According to ωB97M-V/SMD//B3LYP-D4, the aqueous-phase oxidation of AlCl2(H2O)-AsH2 (a model cluster for AlAs) with Br2 at the Al-As bond (stepwise oxidation mechanism, 3 additional explicit waters, etchant concentration 1 mol/L) (remark: this method missed its lab check; no saddle was found, so a constrained structure stands in for it; includes the metal's uptake of water; the metal may hold too few waters) has a free energy of TS1 with respect to the isolated reactants, As-Br bond formation plus Br-Br rupture, 25 °C of 7.9 kJ mol⁻¹. According to HSE06, interstitial Au in cubic Y2O3 (Ia-3) (in the lowest form on its migration path) (remark: not checked against measurements) has a relaxation volume ΔV_rel of the +1 charge state, Fermi energy at the valence band edge of 15.9 Å³ and a relaxation volume at charge +1, Fermi level at the bottom of the conduction band of 20.5 Å³. At the r2SCAN+rVV10 level, a free-standing (110) film of 8 cation layers cut from monoclinic (P21/c) Hf0.5Zr0.5O2 (Hf and Zr in alternate planes, with 3 × (O added as a peroxide) on each face per 38 Å² cell) (remark: not checked against measurements) shows a cation layer 1–2 spacing change vs. bulk (layer 1 on the higher-E_vac side) of -2.9 %, a cation layer 2–3 spacing change vs. bulk (layer 1 on the higher-E_vac side) of 0.5 %, a cation layer 3–4 spacing change vs. bulk (layer 1 on the higher-E_vac side) of 1.1 %, a cation layer 4–5 spacing change vs. bulk (layer 1 on the higher-E_vac side) of 0.0 %, a cation layer 5–6 spacing change vs. bulk (layer 1 on the higher-E_vac side) of -0.4 % and a cation layer 6–7 spacing change vs. bulk (layer 1 on the higher-E_vac side) of 2.6 %. According to rev-vdW-DF2, the band of the Hf-O stretch of O bonded to Hf and Si (mixed with the bend of SiH bonded to Hf and two O; the lower in wavenumber of 2 such; one mode per cell) at the reacting site after the step O-H* + SiH3(NSi2H6) → O-SiH3* + disilazane on hydroxylated monoclinic HfO2(-111) with terminal and bridging OH densities of 2.3 and 2.3 nm⁻² respectively (cell covering 1.3 square nanometres) (remark: not checked against measurements; the product may have lower forms; less sure, as it couples to atoms that were held) has an IR intensity per cell with the field normal to the surface of 1.1 km/mol. At the r2SCAN with semicore states level, an O atom (bonded to 2 In and 2 Zn at 1.95 to 2.47 Å) in amorphous In-Zn oxide (In:Zn = 1:1) (defect-free, quenched sample 5) (remark: such values missed their lab check; a learned potential made the glass) shows a ¹⁷O quadrupole coupling constant (C_Q) of 4.54 MHz. According to HSE06, a Be-on-Sc substitution in C-type Sc2O3 (Wyckoff 24d, CN = 6 (O), d_avg = 2.12 Å) (remark: the host's gap may be too narrow; not checked against measurements) has an ε(3+/+) − Ev of 0.91 eV, an Ec − ε(3+/+) of 4.80 eV, an ε(+/−) − Ev of 1.45 eV and an Ec − ε(+/−) of 4.27 eV. At the r2SCAN on HSE06 geometries level, a defect pair of a Li-on-Zn substitution and a Li-on-Zn substitution in wurtzite ZnO (charge -1, spin 1/2, about C1 symmetry, nucleus: Li with 4 O at 1.92 to 2.04 Å, part of the defect, 2.04 Å from the atom with the most spin) shows a ⁷Li Fermi contact coupling A_iso of -2.86 MHz, a ⁷Li dipolar hyperfine coupling T (A∥ = a_iso + 2T) of 1.92 MHz, a nuclear quadrupole coupling constant of lithium-7 of -0.13 MHz and a N↑ − N↓ in the atom's Voronoi cell of -0.003 electrons. At the rev-vdW-DF2//r2SCAN+rVV10 level, the reaction Si-H* + Ti(NMe2)4 → Si-NMe2* + TiH(NMe2)3 (ligand's swap with surface hydrogen) on Si(100)-(2×1):H (one H per dimer atom) (calculated in a cell of 1.18 square nanometers) (remark: not checked against measurements) shows an adsorption energy E_ads of the reactant (negative = exothermic) of -0.66 eV, a ΔE from infinitely separated reactants to infinitely separated products of 0.44 eV, an energy of the adsorbed products relative to the separated reactants, prior to desorption of -0.14 eV and a desorption energy E_des of the gaseous product of 0.58 eV. At the RPBE//rev-vdW-DF2 level, AlH(Me-amd)* → AlH* + Me-amd* over Co(0001) (Me-amd: N,N'-dimethylacetamidinate) shows a reaction barrier measured from the adsorbed reactant of 2.10 eV. At the r²SCAN level, an O atom (bonded to 1 In and 2 Zn; 3.69 Å from the defect) at an O vacancy (charge +2; the missing O was bonded to 3 In; nearest metals In at 2.3 Å, In at 2.7 Å, In at 2.8 Å, Zn at 2.9 Å and Zn at 3.0 Å) in amorphous In-Zn-O with In:Zn = 2:1 (remark: not checked against measurements; a learned potential made the glass; includes a lasting rearrangement of the glass; without the cell's charged background, about 0.2 eV higher per unit of positive charge; with the core hole its sign may differ) shows an initial-state chemical shift of the O 1s binding energy from its mean in the defect-free film of 0.03 eV and an O 1s binding energy shift without final-state effects, relative to the same atom in the absence of the defect of 0.28 eV. According to r²SCAN, an As-on-Ga substitution in zinc-blende GaP (F-43m, cubic) (N↑ − N↓ equivalent to 0 μB at q = 0 and 1 μB at q = -1) (remark: other motions may carry the capture; the carrier changes its orbital on the way; from an extrapolated curve; such barriers missed their lab check, and real ones can be far lower) has a Marcus barrier height for hole trapping at the defect with charge -1 of 0.92 eV. According to r2SCAN+rVV10, a C atom (in C6H14N; bonded to 3 H and C; one of 4 alike) of the adsorbed product of the step SiH3* → SiH2* + H* (earlier: SiH3(NiPr2) dissociates at its bond to NiPr2) on clean TiN(100) surface (surface concentration Γ = 0.86 nm⁻²) (remark: the product may have lower forms) has a d(C–H) of 1.09 angstrom, an interatomic distance between bonded C atoms of 1.53 angstrom and a vertical distance above the highest heavy atom of the adsorbate-free surface of 3.5 angstrom. At the DD-RSH-CAM level, a Be-on-Y substitution in yttrium aluminum garnet (Y3Al5O12) (remark: the host's gap may be too wide; this method missed its lab check) shows an ε(0/−) − Ev of 2.75 eV and an Ec − ε(0/−) of 5.33 eV. At the r²SCAN level, a Zn atom (bonded to 4 O and 1 H; to 4 O without the defect; 2.16 Å from the defect) at interstitial H (charge -1; as H on metal; nearest metals Zn at 1.6 Å, Zn at 1.9 Å, In at 2.0 Å, Zn at 2.2 Å and In at 3.4 Å) in a-In–Ga–Zn–O with cation ratio In:Ga:Zn = 5:1:6 (remark: not checked against measurements; a learned potential made the glass; usually not the lowest form at this charge; without the cell's charged background, about 0.2 eV higher per unit of positive charge; with the core hole its sign may differ) shows an initial-state chemical shift of the Zn 1s binding energy from its mean in the defect-free film of -0.22 eV and a Zn 1s binding energy shift without final-state effects, relative to the same atom in the absence of the defect of 0.09 eV. At the r2SCAN with half a core hole level, an O atom (neighbours Ga at 1.84 Å (which has 4 O), In at 2.12 Å (5 O), In at 2.21 Å (6 O); 2.47 Å from the defect) at an O vacancy (charge 0; the missing O was bonded to 2 In and 2 Ga; nearest metals Ga at 1.7 Å, Ga at 1.8 Å, In at 2.0 Å, In at 2.4 Å and In at 3.5 Å) in amorphous In-Ga-Zn oxide (In:Ga:Zn = 3:2:1) (1 eV broadening, energy scale calibrated to ZnO's measured peak) (remark: such values missed their lab check; a learned potential made the glass; includes a lasting rearrangement of the glass) shows a X-ray absorption onset E_onset at the O K edge (0.25 Mb criterion) of 531.59 eV, an O K-edge XAS centroid (528–548 eV) of 538.48 eV, an oxygen K-edge absorption peak energy (1st of 3 peaks) of 534.6 eV, an O K-edge NEXAFS peak energy (2nd peak out of 3) of 537.8 eV and an oxygen K-edge NEXAFS peak position (3rd peak out of 3) of 539.1 eV. According to r2SCAN+rVV10, a C atom (in C3H8N; bonded to 3 H and C) of reacted Zr(NEtMe)4 (split into C9H24N3Zr (on Mo and O) and C3H8N (on Mo)) on Mo(110) with one threefold-site O atom per two top-layer Mo atoms (2×1 periodicity) (surface concentration Γ = 0.55 nm⁻²) (remark: other products may be lower) has a d(C–H) of 1.09 angstrom, an interatomic distance between bonded C atoms of 1.52 angstrom and a vertical distance above the highest heavy atom of the adsorbate-free surface of 2.6 angstrom.